Calculated properties

Formula & System & Theory & Remark & Isotropic ⁶⁷Zn hyperfine coupling [MHz] & Principal ⁶⁷Zn hyperfine value (smallest in size) [MHz] & Principal ⁶⁷Zn hyperfine value (middle in size) [MHz] & Principal ⁶⁷Zn hyperfine value (largest in size) [MHz] \\
\hline
amorphous In-Ga-Zn oxide (In:Ga:Zn = 3:1:1) & Zn atom (neighbours O at 1.91, 1.94, 1.98 and 2.15 Å; H at 1.98 Å; nearest metal Zn at 2.82 Å; 1.98 Å from the defect) at an O vacancy holding two H (charge +1; as two H on metals; the missing O was bonded to 1 In and 3 Zn; nearest metals Zn at 2.0 Å, Zn at 2.1 Å, In at 2.2 Å, Zn at 2.8 Å and Zn at 3.3 Å) & r2SCAN & a learned potential made the glass; the structure isn't a minimum in HSE06; the isotropic part lacks core polarization; this form is never the stable one in HSE06 & -48.3 & -38.8 & -44.2 & -61.9 \\
InGaZnO4 in a low-density amorphous state at 5.53 g/cm³ & Zn atom (neighbours O at 1.87 and 1.98 Å; nearest metal Ga at 2.96 Å; 1.67 Å from the defect) with the most spin in its sphere at an O vacancy (charge +1; the missing O was bonded to 2 In, 1 Ga and 1 Zn; nearest metals Zn at 1.7 Å, Ga at 1.9 Å, In at 2.3 Å, In at 2.7 Å and Zn at 3.8 Å) & HSE06 on r2SCAN geometries & not checked against measurements; a learned potential made the glass; the isotropic part lacks core polarization; this form is never the stable one in HSE06 & 439 & 428 & 428 & 461 \\
amorphous GaZnO_x (Ga/Zn = 1/5) & Zn atom (neighbours O at 1.89, 1.97 and 2.01 Å; nearest metal Zn at 2.58 Å; 2.1 Å from the defect) at an O vacancy (charge +1; the missing O was bonded to 4 Zn; nearest metals Zn at 1.6 Å, Zn at 2.1 Å, Zn at 2.7 Å, Zn at 2.7 Å and Ga at 3.2 Å) & HSE06 on r2SCAN geometries & not checked against measurements; a learned potential made the glass; the isotropic part lacks core polarization; this form is never the stable one in HSE06 & 258 & 245 & 246 & 282 \\
amorphous In-Ga-Zn oxide (In:Ga:Zn = 2:3:1) & Zn atom (neighbours O at 1.93, 1.93, 2.03 and 2.10 Å; nearest metal Ga at 2.74 Å; 2.23 Å from the defect) at an O vacancy (charge +1; the missing O was bonded to 2 In, 1 Ga and 1 Zn; nearest metals In at 1.9 Å, Zn at 2.2 Å, In at 2.4 Å, Ga at 2.6 Å and Ga at 3.7 Å) & LAK on r2SCAN geometries & not checked against measurements; a learned potential made the glass; it may ionize in a larger cell; the isotropic part lacks core polarization; this form is never the stable one in HSE06 & 19.4 & 16.4 & 18.4 & 23.5 \\
amorphous oxide with a metal composition of In:Ga:Zn = 1:3:6 & Zn atom (neighbours O at 1.98, 2.00, 2.03 and 2.10 Å; nearest metal Ga at 3.19 Å; 2.49 Å from the defect) at interstitial H (charge 0; as H on metal; nearest metals Zn at 1.7 Å, In at 2.3 Å, Zn at 2.5 Å, Ga at 2.6 Å and Ga at 3.2 Å) & r2SCAN & a learned potential made the glass; the structure isn't a minimum in HSE06; the isotropic part lacks core polarization; this form is never the stable one in HSE06 & -7.5 & -7.0 & -7.6 & -7.8 \\
amorphous In-Ga-Zn oxide (In:Ga:Zn = 5:1:6) & Zn atom (neighbours O at 1.88, 1.90 and 1.92 Å; nearest metal Zn at 3.00 Å; 2.13 Å from the defect) at an O vacancy (charge +1; the missing O was bonded to 1 In, 1 Ga and 1 Zn; nearest metals Ga at 1.8 Å, Zn at 2.1 Å, In at 2.4 Å, Zn at 3.3 Å and Zn at 3.8 Å) & r2SCAN & not checked against measurements; a learned potential made the glass; it may ionize in a larger cell; the isotropic part lacks core polarization; this form is never the stable one in HSE06 & 16.9 & 13.4 & 14.3 & 23.1 \\
amorphous oxide with a metal composition of In:Ga:Zn = 2:2:1 & Zn atom (neighbours O at 1.94, 1.97, 1.98 and 2.00 Å; nearest metal Zn at 2.94 Å; 2.9 Å from the defect) at interstitial H (charge 0; as H on metal; nearest metals Zn at 2.0 Å, Zn at 2.1 Å, Ga at 2.8 Å, Zn at 2.9 Å and Ga at 3.0 Å) & r2SCAN & a learned potential made the glass; the isotropic part lacks core polarization; this form is never the stable one in HSE06 & -4.4 & -4.2 & -4.4 & -4.5 \\
amorphous oxide with a metal composition of In:Ga:Zn = 1:1:2 & Zn atom (neighbours O at 1.87, 1.99, 2.02 and 2.03 Å; nearest metal Zn at 2.95 Å; 4.84 Å from the defect) at an O vacancy holding one H (charge 0; as H on metal; the missing O was bonded to 2 Ga and 1 Zn; nearest metals In at 1.9 Å, Zn at 2.2 Å, Ga at 2.7 Å, In at 3.0 Å and Ga at 3.1 Å) & r2SCAN & not checked against measurements; a learned potential made the glass; it may ionize in a larger cell; the isotropic part lacks core polarization; this form is never the stable one in HSE06 & 16.8 & 15.5 & 16.1 & 18.9 \\
amorphous In-Ga-Zn oxide (In:Ga:Zn = 5:1:3) & Zn atom (neighbours O at 1.92, 1.93 and 1.94 Å; nearest metal Zn at 2.89 Å; 2.0 Å from the defect) at an O vacancy (charge +1; the missing O was bonded to 2 In and 2 Zn; nearest metals Zn at 2.0 Å, Zn at 2.0 Å, In at 2.5 Å, In at 2.7 Å and Zn at 2.8 Å) & LAK on r2SCAN geometries & not checked against measurements; a learned potential made the glass; it may ionize in a larger cell; the isotropic part lacks core polarization; this form is never the stable one in HSE06 & 72.0 & 63.0 & 67.0 & 85.0 \\
amorphous InZnO_x (In/Zn = 1/2) & Zn atom (neighbours O at 1.86 and 1.89 Å; nearest metal In at 3.01 Å; 1.89 Å from the defect) at an O vacancy (charge +1; the missing O was bonded to 1 In and 3 Zn; nearest metals Zn at 1.9 Å, Zn at 2.5 Å, In at 2.5 Å, Zn at 2.7 Å and Zn at 3.0 Å) & LAK on r2SCAN geometries & not checked against measurements; a learned potential made the glass; the isotropic part lacks core polarization; this form is never the stable one in HSE06 & 252 & 241 & 246 & 267 \\
amorphous oxide with a metal composition of In:Ga:Zn = 1:2:1 & Zn atom (neighbours O at 1.90, 1.96, 2.07 and 2.34 Å; nearest metal Ga at 3.04 Å; 2.32 Å from the defect) at an O vacancy (charge +1; the missing O was bonded to 1 In, 2 Ga and 1 Zn; nearest metals Ga at 1.8 Å, Zn at 2.3 Å, Ga at 2.4 Å, In at 2.5 Å and Ga at 3.6 Å) & HSE06 on r2SCAN geometries & not checked against measurements; a learned potential made the glass; the isotropic part lacks core polarization; this form is never the stable one in HSE06 & 25.8 & 23.3 & 23.7 & 30.3 \\
amorphous GaZnO_x (Ga/Zn = 1/2) & Zn atom (neighbours O at 1.90, 1.95, 2.02 and 2.08 Å; nearest metal Zn at 2.99 Å; 4.97 Å from the defect) at an O vacancy (charge +1; the missing O was bonded to 2 Ga and 2 Zn; nearest metals Ga at 1.7 Å, Zn at 2.4 Å, Zn at 2.7 Å, Ga at 2.9 Å and Zn at 3.3 Å) & HSE06 on r2SCAN geometries & not checked against measurements; a learned potential made the glass; it may ionize in a larger cell; the isotropic part lacks core polarization; this form is never the stable one in HSE06 & 3.8 & 3.6 & 3.7 & 4.2 \\
amorphous GaZnO_x (Ga/Zn = 1/1) & Zn atom (neighbours O at 2.00, 2.13, 2.14 and 2.24 Å; nearest metal Zn at 2.81 Å; 1.55 Å from the defect) with the most spin in its sphere at an O vacancy (charge +1; the missing O was bonded to 1 Ga and 3 Zn; nearest metals Zn at 1.6 Å, Zn at 1.7 Å, Zn at 2.4 Å, Ga at 3.1 Å and Ga at 3.3 Å) & r2SCAN & not checked against measurements; a learned potential made the glass; the isotropic part lacks core polarization; this form is never the stable one in HSE06 & 330 & 319 & 320 & 350 \\
amorphous InZnO_x (In/Zn = 1/1) & Zn atom (neighbours O at 1.96, 1.98, 2.00 and 2.14 Å; H at 1.72 Å; nearest metal In at 3.06 Å; 1.72 Å from the defect) at interstitial H (charge 0; as H on metal; nearest metals Zn at 1.7 Å, Zn at 1.9 Å, Zn at 2.5 Å, Zn at 3.1 Å and Zn at 3.1 Å) & LAK on r2SCAN geometries & a learned potential made the glass; the structure isn't a minimum in HSE06; the isotropic part lacks core polarization; this form is never the stable one in HSE06 & -36.8 & -18.8 & -38.9 & -52.7 \\
amorphous oxide with a metal composition of In:Ga:Zn = 1:1:4 & Zn atom (neighbours O at 1.90, 1.97, 2.05 and 2.06 Å; H at 1.78 Å; nearest metal Zn at 2.96 Å; 1.78 Å from the defect) at interstitial H (charge 0; as H on metal; nearest metals Zn at 1.8 Å, Zn at 1.8 Å, Ga at 3.1 Å, In at 3.1 Å and Zn at 3.2 Å) & r2SCAN & a learned potential made the glass; the structure isn't a minimum in HSE06; the isotropic part lacks core polarization; this form is never the stable one in HSE06 & -56.1 & -41.6 & -53.7 & -73.0 \\
amorphous InZnO_x (In/Zn = 1/5) & Zn atom (neighbours O at 1.90 and 1.93 Å; nearest metal Zn at 2.69 Å; 2.02 Å from the defect) at an O vacancy (charge +1; the missing O was bonded to 1 In and 4 Zn; nearest metals Zn at 2.0 Å, Zn at 2.0 Å, Zn at 2.0 Å, In at 2.5 Å and Zn at 2.7 Å) & LAK on r2SCAN geometries & not checked against measurements; a learned potential made the glass; it may ionize in a larger cell; the isotropic part lacks core polarization; this form is never the stable one in HSE06 & 123 & 115 & 120 & 135 \\
amorphous GaZnO_x (Ga/Zn = 2/1) & Zn atom (neighbours O at 1.90, 1.95 and 2.04 Å; H at 1.79 Å; nearest metal Zn at 2.80 Å; 1.79 Å from the defect) at interstitial H (charge 0; as H on metal; nearest metals Zn at 1.7 Å, Zn at 1.8 Å, Zn at 2.1 Å, Ga at 3.3 Å and Ga at 3.5 Å) & HSE06 on r2SCAN geometries & a learned potential made the glass; the isotropic part lacks core polarization; this form is never the stable one in HSE06 & -27.9 & -17.3 & -32.3 & -34.1 \\
amorphous In-Zn oxide (In:Zn = 1:3) & Zn atom (neighbours O at 1.90, 1.91 and 1.99 Å; H at 1.70 Å; nearest metal Zn at 2.78 Å; 1.7 Å from the defect) at an O vacancy holding two H (charge +1; as two H on metals; the missing O was bonded to 2 In and 2 Zn; nearest metals Zn at 1.8 Å, Zn at 2.4 Å, In at 2.5 Å, In at 2.6 Å and Zn at 2.7 Å) & HSE06 on r2SCAN geometries & a learned potential made the glass; the structure isn't a minimum in HSE06; the isotropic part lacks core polarization; this form is never the stable one in HSE06 & -73.6 & -60.3 & -69.5 & -90.9 \\
amorphous oxide with a metal composition of In:Ga:Zn = 2:1:2 & Zn atom (neighbours O at 1.91, 1.93 and 1.95 Å; nearest metal Zn at 2.88 Å; 2.29 Å from the defect) at an O vacancy (charge +1; the missing O was bonded to 2 In and 1 Zn; nearest metals In at 2.0 Å, In at 2.1 Å, Zn at 2.3 Å, Zn at 2.9 Å and Ga at 3.6 Å) & LAK on r2SCAN geometries & not checked against measurements; a learned potential made the glass; it may ionize in a larger cell; the isotropic part lacks core polarization; this form is never the stable one in HSE06 & 29.0 & 25.6 & 25.9 & 35.6 \\
amorphous oxide with a metal composition of In:Ga:Zn = 3:2:1 & Zn atom (neighbours O at 1.92, 2.00, 2.01 and 2.05 Å; nearest metal Ga at 2.99 Å; 2.05 Å from the defect) at an O vacancy holding one H (charge 0; as H on metal; the missing O was bonded to 1 Ga and 3 Zn; nearest metals Zn at 1.7 Å, Ga at 1.8 Å, Zn at 2.0 Å, In at 3.2 Å and Ga at 3.5 Å) & r2SCAN & not checked against measurements; a learned potential made the glass; the isotropic part lacks core polarization; this form is never the stable one in HSE06 & -9.5 & -8.6 & -9.0 & -10.9 \\